Simulation summary

Compound & Case & Functional & Remark & Shortest H–Mo distance between the molecule and the surface (H in the molecule, Mo in the surface) [angstrom] & net molecular charge in the adsorbed state (Bader partitioning) [e] \\
\hline
Mo(110), with half a layer of O in threefold hollows (2×1) & bis(ethylcyclopentadienyl)ruthenium adsorbed, 1.12 nm² cell & r2SCAN+rVV10 & - & 2.68 & 0.08 \\
amorphous MoO3 with 4.1 OH per nm² (a model of molybdenum's native oxide), carrying the product of O-H* + Ru(acac)3 → O-Ru(acac)2* + Hacac & H2 adsorbed, surface cell area 1.46 nm² & r2SCAN+rVV10 & one patch of a glass that a learned potential made; the precursor's own reaction is doubtful & 3.57 & 0.00 \\